| crystal | space group | system | theory | remark | result |
|---|---|---|---|---|---|
| TlLi2I3 | #115 | neutral I_i center, 48-atom cell, chemical potentials of the pure elements | DFT-PBEsol | - | E_f 0.75 eV |
| YRh2PdGa4 | R-3m | neutral Ga vacancy (10-fold site), 32-atom cell, from the pure elements | PET-MAD-S 1.6 (machine-learned potential) | - | E_f 1.51 eV |
| gadolinium indate | #185 | Zr_In center, on 1 of 6 sublattice sites | OFR2 | doubtful: it includes the strain energy of another functional's geometry | substitutional energy -3.92 eV |
| Re3S3Se2Te | #8 | - | rev-vdW-DF2 | - | DOS near EF (about ±0.4 eV) 0.425 states/eV per atom |
| Cu2Pd4AlMg9 | #8 | intermediate defect pair | DFT (LDA) | - | DOS near EF (about ±0.4 eV) 0.334 states/eV per atom |
| ZrTiS4 | - | Hf substituting for Zr in a sheet, 1 in 6 | HSE12s | - | calculated largest energy gap near the Fermi level 1.382 eV; calculated E_LUMO − E_HOMO 1.382 eV |
| BaRhF6 | R-3m | - | hybrid DFT (HSE06) | - | largest local spin magnetic moment μ_spin 0.792 μB |
| indium monotelluride-I | - | Sn_In center (4-fold site), on 1 of 16 sublattice sites | DFT (r2SCAN) | doubtful | substitutional energy 1.10 eV |
| ordered Mg0.2Cd0.4Zn0.4Se | #160 | - | MACE-MPA-0 (machine-learned potential) | - | bulk elastic modulus 46 GPa |
| (100)-oriented RaLi2GeSe4 surface | #121 | 3.5 Å slab | MS0 | - | conduction band minimum below the vacuum level 3.54 eV |
| In6P2As3Sb | P1 | neutral Sb-on-As antisite (site 1 of 3), 24-atom cell | PBEsol0 | - | calculated largest energy gap near the Fermi level 0.868 eV; calculated E_LUMO − E_HOMO 0.868 eV |
| ordered TaWS3.5Te0.5 | #156 | neutral V_S center (site 5 of 7), 36-atom cell, chemical potentials of the pure elements | r2SCAN+D3(BJ) | - | E_f 3.10 eV |
| SnTiBa2O6 | #225 | N_O center, on 1 of 24 sublattice sites | hybrid DFT (HSE06) | - | calculated largest energy gap near the Fermi level 1.971 eV; calculated E_LUMO − E_HOMO 1.520 eV; net spin magnetisation per cell 1 μB; largest local spin magnetic moment μ_spin 0.570 μB |
| Hf3PtCu2Zn3 | P-62m | - | hybrid DFT (HSE06) | - | DOS near EF (about ±0.4 eV) 0.571 states/eV per atom |
| InAgSTe | #9 | - | hybrid DFT (HSE06) | - | lattice constant a 8.790 Å; cell length b 8.808 Å; lattice parameter c 7.359 Å; ρ_calc 5.450 g/cm³; average distance from each atom to its closest neighbor 2.588 Å; lattice parameter β (conventional cell) 125.1 ° |
| (110)-oriented InCuPtMg surface | #216 | 6.7 Å slab | HSEsol | doubtful: it includes the strain energy of another functional's geometry | surface formation energy 1.21 J/m² |